## gamma-TiCu (space group P4/nmm), -0.75% uniaxial strain along [110]
WC results
DOS within ~0.2 eV of EF: 0.620 states/eV per atom
⟨vF⟩: 3.856 10⁵ m/s

## SnSi3CGe3 (space group Pm, no. 6), +1% biaxial strain in the (001) plane
optB88-vdW results
DOS within ~0.2 eV of EF: 0.134 states/eV per atom

## Ag7In3 (space group P3m1)
LAK results
DOS within ~0.2 eV of EF: 0.327 states/eV per atom

## ZrWSi2 (space group Pmmm, no. 47), at 6 GPa
DFT (PBEsol) results
DOS within ~0.2 eV of EF: 0.549 states/eV per atom
⟨vF⟩: 5.476 10⁵ m/s

## Ag2CdSn (space group P3m1, no. 156), +3% biaxial strain in the (10-10) plane
DFT (PBEsol) results
DOS within ~0.2 eV of EF: 0.352 states/eV per atom
⟨vF⟩: 9.335 10⁵ m/s

## NbAg (space group Pmma, no. 51)
DFT (PBE) results
DOS within ~0.2 eV of EF: 0.636 states/eV per atom
⟨vF⟩: 4.599 10⁵ m/s

## simple cubic tin
rSCAN results
remark: doubtful
DOS within ~0.2 eV of EF: 0.549 states/eV per atom

## AuAlI4 (space group R-3m, no. 166)
rVV10 results
DOS within ~0.2 eV of EF: 1.016 states/eV per atom

## LaNi2Ge2 (space group I4/mmm, no. 139)
WC results
DOS within ~0.2 eV of EF: 0.821 states/eV per atom

## In2GaAs2Sb (space group P3m1, no. 156)
DFT (PBEsol) results
DOS within ~0.2 eV of EF: 0.069 states/eV per atom

## SrZrNi4P4 (space group C2/m, no. 12), at 6 GPa
DFT (PBEsol) results
DOS within ~0.2 eV of EF: 0.316 states/eV per atom

## MoSb (space group P63/mmc, no. 194)
r2SCAN meta-GGA results
DOS within ~0.2 eV of EF: 0.665 states/eV per atom
⟨vF⟩: 3.905 10⁵ m/s